DFT results

Crystal, Symmetry, System, Functional, Result
CoCuO4, I41md, at a pressure of 8 GPa, DFT (r2SCAN), average volume per atom 8.7 Å³ per atom
Mg2SnSe4, I-42m, -, SG4, bulk modulus K 24 GPa